Ag2S [Cmcm] / r2SCAN meta-GGA / magnetic moment per atom: 0.00 μB per atom